r2SCAN meta-GGA gives an O atom (bonded to 1 In and 3 Zn; 3.42 Å from the defect) at interstitial H (charge -1; as a hydroxyl; nearest metals In at 2.5 Å, Zn at 2.5 Å, Zn at 2.6 Å, Zn at 2.6 Å and Zn at 2.7 Å) in amorphous In-Zn oxide (In:Zn = 1:3) (remark: not checked against measurements; a learned potential made the glass; it may ionize in a larger cell; metals trap two of the electrons, and in HSE06 such forms are almost never as stable as charge +1; includes a lasting rearrangement of the glass; without the cell's charged background, about 0.2 eV higher per unit of positive charge; with the core hole its sign may differ) an initial-state ΔBE(O 1s) vs. the O mean in the defect-free film of 0.03 eV and an initial-state ΔBE(O 1s) vs. the same atom without the defect of -0.07 eV. HSE06 on r²SCAN geometries gives an O atom (bonded to 1 In and 2 Zn; 3.75 Å from the defect) at interstitial H (charge +1; as a hydroxyl; nearest metals In at 2.5 Å, In at 2.5 Å, In at 2.6 Å, In at 2.7 Å and In at 3.5 Å) in amorphous oxide of In and Zn in the atomic ratio 1:2 (remark: such values missed their lab check; a learned potential made the glass; includes a lasting rearrangement of the glass) a ¹⁷O quadrupolar coupling constant C_Q of 4.16 MHz. RPBE predicts that Ta(Zr) in rocksalt ZrN (remark: not checked against measurements) has a relaxation volume of -3.3 Å3, a dE_f/dε for biaxial strain in the (001) plane, tension positive of 76 meV/% and a ∂E_form/∂ε for [100] uniaxial loading with free lateral relaxation, tensile strain positive of 31 meV/%. RPBE gives Cl(i) in Fe [No. 229] (ferromagnetic, most stable site, Cl next to 6 Fe) (remark: rough, from a coarse k-mesh) a relaxation volume of 26.4 Å3. HSE06-D3(BJ)//r²SCAN+rVV10 gives the etch step (*Si)(*SiH)2Si• + C2F6(g) → (*Si)(*SiH)2SiF + CF3(CF2)(g) (the dangling bond taking F from C2F6) on Si(110), with one H on each top Si atom (1.25 nm² cell) (remark: this method missed its lab check on barriers; semilocal DFT tends to lower or remove radicals' barriers) an intrinsic activation barrier (referenced to the adsorbed reactants) of 1.36 eV, a transition-state energy minus the sum of the isolated reactant energies of 1.21 eV, a backward activation energy Ea,b (adsorbed products as reference) of 1.76 eV and a maximum energy increase from any state to any later state along the reaction path, counting desorption of 1.36 eV. r2SCAN meta-GGA gives CaO [Fm-3m] (in tension along [100], other stresses relaxed) (remark: past the first instability in r2SCAN) a σ_true at 10% tensile strain of 11.3 GPa, a σ_true at 12.5% tensile strain of 12.3 GPa, a σ_true at 15% tensile strain of 12.8 GPa, a σ_true at 17.5% tensile strain of 13.0 GPa, a σ_true at 20% tensile strain of 12.9 GPa and a σ_true at 22.5% tensile strain of 12.7 GPa. r²SCAN molecular dynamics gives the recoil ejection of MoN from the surface of initially bare Mo(110), then modified (added N: 4.8 per nm²) (kick along the outward normal to the group MoN as a whole with ligands that it shared with its neighbours, which has 10 Mo-Mo, 1 Mo-N and 2 N-Mo bonds to the surface and whose Mo lies 0.94 Å below the highest atom, 0.84 nm² cell at 0 K, one trajectory after a recoil of 10.92 eV, the departing fragment being the kicked atoms with any ligands that hung on them, less any that have broken away) a spin moment integrated in the departing fragment's atomic spheres at 143.53 fs of 4.41 Bohr magnetons and a spin moment integrated in the departing fragment's atomic spheres at 191.17 fs of 4.50 Bohr magnetons. r²SCAN ΔSCF on r²SCAN+rVV10 geometries gives a Ru atom (in C7H9Ru; bonded to 5 C, and to 4 Ir of the surface) of the adsorbed product of the step Ru(EtCp)2 → Ru(EtCp)* + EtCp* on bare Ir(111) surface (coverage 0.98 per nm²) (remark: its lab check passed, but had no case like this; its calibration, in a metal, may not carry over; the product may have lower forms; less sure for a transition metal in a compound) a Ru 3d5/2 core-level binding energy relative to EF (calibrated against one experimental peak) of 279.70 eV. LC-ωPBE-D3(BJ)/SMD//B3LYP-D4 gives the breaking of the In-O bond in a cluster model of In2O3, InF2(H2O)-OIn(OH)2(H2O), by HF with H3O⁺ participation in the aqueous phase (3 further explicit waters, etchant at 1 mol/L, its parts already together, a path on which the metal first binds the new group) (remark: this method missed its lab check; includes the metal's uptake of water; the metal may hold too few waters; forms with a further bridge, which can be much lower, were left out) a free energy of the product complex with respect to the isolated reactants at 25 °C of -120.5 kJ/mol. rev-vdW-DF2 predicts that CH3N(CH3)CH2C(CH3)O adsorbed on Al/Cu-terminated θ-CuAl2(101) (remark: this method missed its lab check on binding energies) has a harmonic ΔG_ads at 200 °C, 10 Pa of -0.46 eV, a harmonic ΔG_ads at 300 °C, 10 Pa of -0.14 eV and a harmonic ΔG_ads at 400 °C, 10 Pa of 0.19 eV. rev-vdW-DF2 predicts that the elementary step Al(C2H5)Cl* → Al(C2H5)* + Cl* on the Al/Cu-terminated η2-CuAl(001) surface, with cell axes ordered b < c < a has a breaking Al-Cl bond distance at the TS of 3.21 Å, a ν_imag of the transition state (magnitude, slab frozen) of 65 cm-1 and a ΔE_ZPE‡ for the forward reaction of -0.01 eV. rev-vdW-DF2 gives CO* → C* + O* on the Al-terminated (10-11) surface of Ni2Al3 a breaking C-O bond distance at the TS of 2.07 Å, a ν_imag of the transition state (magnitude, slab frozen) of 259 cm-1, a net atomic Bader charges summed over the adsorbate in the transition state of -3.57 e and a ΔE_ZPE‡ for the forward reaction of -0.03 eV. LAK on r²SCAN geometries gives diamond:B (Fd-3m host, 0.781% B occupancy of the C sites, 1.4×10²¹ dopants per cm³) (periodic array of neutral dopants, at the undoped r2SCAN lattice, no spin-orbit coupling) (remark: the same calculation in HSE06 missed its lab check) a m_opt (pristine host, rigid-band model, equal hole density) of 0.492 m0 and a rigid-band unscreened plasma energy of the pristine host at equal hole density of 1.97 eV. ωB97M-V//r²SCAN+rVV10 predicts that the reaction SnH4(g) + H* → SnH3* + H2(g) (exchange with a surface group; the two bonds swap partners) at a surface Sn atom next to Ge on hydrogen-passivated germanium (001) surface with 2×1 periodicity (2.56 nm² cell) (remark: not checked against measurements) has a transition-state energy relative to the adsorbed state of 1.70 eV, a ΔE‡ measured from the infinitely separated reactants of 1.38 eV, an energy barrier of the reverse surface reaction, from adsorbed products of 2.21 eV and an energetic span δE, max(Ej − Ei) with state j after state i, desorption included of 1.70 eV. HISS gives a vacancy of Si next to interstitial H in zinc-blende SiGe [F-43m] (an ordered alloy, net spin 1 μB at charge 0 and 2 μB at charge -1) (remark: the spin is unsure; such values missed their lab check) a vertical transition energy for radiative electron capture, initial charge state 0 of 0.58 eV, a vertical photoionisation energy for electron release from charge state -1 of 0.86 eV, a vertical optical emission energy, defect to valence band, charge -1 before capture of 0.49 eV and a vertical absorption energy for exciting a valence band electron to the defect at charge 0 of 0.77 eV. DFT (PBEsol) gives Re migration by the vacancy mechanism in theta-TaN [P-6m2] (path: the lowest for long-range travel within one plane, on Ta's site, paired with a vacancy of Ta) (remark: a rival form or path lies close; not checked against measurements) a migration volume ΔVm = ∂Em/∂P of 5.7 Å3, a strain derivative of the migration barrier for biaxial strain in the (001) plane (tensile positive) of -241 meV/%, a smallest signed change in migration barrier per unit tensile strain over all orientations, uniaxial stress along [100] of -147 meV/% and a max. dE_m/dε over orientations (uniaxial stress ∥ [100], tensile ε > 0) of 1 meV/%.